First-principles data

| Crystal | System | Theory | Remark | Adsorption energy (negative if bound) [eV] |
|---|---|---|---|---|
| SiMe3(NMe2) adsorbed on amorphous SiO2 with 2.1 OSiMe3 and 2.1 OH per nm² | coverage 0.69 per nm², intact | HSE06-D3//r2SCAN+rVV10 | not checked against measurements; one small patch, and a learned potential made the glass; the surface is metastable, as it has a lower form | -0.55 |
| aniline adsorbed on bare Si(100), with buckled dimers (p(2×2)) | coverage 0.85 per nm², intact | r2SCAN+rVV10 | this method missed its lab check | -2.11 |
| (benzene)(1,3-cyclohexadiene)ruthenium adsorbed on amorphous Al2O3 with 7.2 OH per nm² | coverage 0.90 per nm², intact | HSE06-D3//r2SCAN+rVV10 | not checked against measurements; one small patch, and a learned potential made the glass; the surface is metastable, as it has a lower form | -1.09 |